1. In4BP3Sb2 in Cm: r2SCAN volume 25.7 Å³/atom
2. MgZnTe2 in R3m, -0.75% biaxial strain in the (0001) plane: PBEsol on HSE06 bands with spin–orbit coupling electron mobility at 300 K (mean over directions) 703.1 cm²/(V s), electron mobility at 300 K (in the strained plane, on average) 758.7 cm²/(V s), electron mobility at 300 K (normal to the strained plane) 591.8 cm²/(V s), hole mobility at 300 K (mean over directions) 91.64 cm²/(V s), hole mobility at 300 K (in the strained plane, on average) 118.6 cm²/(V s), hole mobility at 300 K (normal to the strained plane) 37.80 cm²/(V s)
3. Cu4SSeTe2 in P3m1, +2% biaxial strain in the (10-10) plane: MACE-MPA-0 (machine-learned potential) volume 22.7 Å³/atom
4. Nb$_{3}$Rh in Pm$\bar{3}$n, -1% uniaxial strain along [110]: PBEsol (remark: without LO-TO splitting) highest zone-center phonon 282 cm-1
5. YTiN2 in R-3m: r2SCAN (remark: without LO-TO splitting) highest zone-center phonon 594 cm-1
6. LaYSbO2 in I4mm: MACE-MPA-0 (machine-learned potential) lowest optical phonon at the zone centre (negative if imaginary) 52.49 cm⁻¹
7. MgLi$_{2}$SiTe$_{4}$ in I$\bar{4}$2m: r2SCAN (remark: without LO-TO splitting) highest zone-center phonon 382 cm-1
8. LaFClI in R3m: r²SCAN+D3(BJ) (remark: doubtful) electron effective mass 3.78 m_e
9. AgCuF$_{6}$ in R$\bar{3}$: r2SCAN (remark: doubtful) volume 12.5 Å³/atom
10. SrB$_{2}$SiO$_{6}$ in R$\bar{3}$: HSE06+BSE binding energy of the lowest direct exciton 1.562 eV, energy of the lowest bright exciton 6.790 eV, refractive index at 589 nm with excitons 1.777
11. ZrNi$_{2}$Si$_{2}$ in I4/mmm, -0.75% uniaxial strain along [001]: BLYP computed band gap 0.00 eV
12. Cs$_{2}$LiInCl$_{6}$ in P$\bar{3}$m1, -0.75% uniaxial strain along [1-100]: PBEsol lowest optical phonon at the zone centre (negative if imaginary) 33.22 cm⁻¹